DFT results

compound; space group; functional; result
C₁₈H₁₀Br₂N₂O₂S; C2/c; r2SCAN+rVV10; "electron effective mass in a direction tilted 8 degrees from the c axis 3.5 mₑ; effective mass of electrons at an angle of 8° to the normal of the (100) plane 6.6 mₑ; electron effective mass along the b axis 27 mₑ"
KCu₃F₈; C2/m; r2SCAN meta-GGA; "effective electron mass at 21° to the [101] direction 0.80 mₑ; electron effective mass along the b axis 6.6 mₑ"
LiCu3Ru2O6; C2/m; r2SCAN meta-GGA; "electron effective mass along the a axis 5.5 mₑ; electron effective mass along the b axis 5.6 mₑ; me* (⊥ ab) 27 mₑ"
K3Sn2Br7; I4/mmm; r2SCAN+rVV10; "effective mass of conduction electrons within the a–b plane 0.17 mₑ; electron effective mass along [001] 13 mₑ"
TbErAc₂O₆; P2₁/c; r2SCAN meta-GGA; "effective mass of electrons at an angle of 2° to the normal of the ab plane 0.35 mₑ; electron effective mass along the b axis 0.37 mₑ; me* at 2° from a 0.38 mₑ"
Bi2CoO5; C2/c; r2SCAN+U; "effective mass of electrons at an angle of 12° to the normal of the (100) plane 0.33 mₑ; electron effective mass in a direction tilted 12 degrees from the c axis 1.4 mₑ; electron effective mass along the b axis 3.2 mₑ"
C₇H₄FeN₃O₂S₂; P1̄; r2SCAN+rVV10; effective electron mass at 7° to the [011̄] direction 21 mₑ
C₂₀H₃₆N₂O₄; P1̄; r2SCAN+rVV10; electron effective mass along the a axis 2.7 mₑ
Na₂Sn₃Br₈; C2/m; r2SCAN+rVV10; "electron effective mass along the b axis 0.36 mₑ; electron effective mass in a direction tilted 5 degrees from the c axis 0.45 mₑ; effective mass of electrons at an angle of 5° to the normal of the (100) plane 1.7 mₑ"
RaLaCuO₂(BO₃); P4bm; r2SCAN meta-GGA; "effective mass of conduction electrons within the a–b plane 0.65 mₑ; electron effective mass along [001] 45 mₑ"
Cs2KHfOF5; I4mm; r2SCAN meta-GGA; "effective mass of conduction electrons within the a–b plane 0.53 mₑ; electron effective mass along [001] 0.43 mₑ"
Ca₄CuP₃; P6₃/mmc; r2SCAN meta-GGA; "effective mass of conduction electrons within the a–b plane 1.8 mₑ; electron effective mass along [001] 2.0 mₑ"